When Ir<sub>2</sub>Nb (Cmcm) is calculated with BEEF-vdW, the theoretical band-gap energy is 0.00 eV. We ran r²SCAN on GaAlN2 (Pmmn) (-3% biaxial strain in the (100) plane, other dimensions held) and found that its theoretical band-gap energy is 3.17 eV.